DFT results

compound; space group; theory; remark; m_e* [m₀]
Ba2SrPbSe4; P2/m; LDA (VWN); doubtful; 0.44
AgCd2InS4; I-42m; LDA; -; 0.07